Bi2ZnO6 in P42/mnm by r²SCAN => shear modulus 60 GPa, E-modulus 159 GPa
Bi2InO2SeSCl in I4mm by r2SCAN+rVV10 => shear modulus 37 GPa, E-modulus 96.2 GPa
GaMn in P2₁ by r²SCAN => shear modulus 28 GPa, E-modulus 75 GPa
CdCs₂Se₃ in Cc by r2SCAN+rVV10 => shear modulus 4 GPa, E-modulus 12 GPa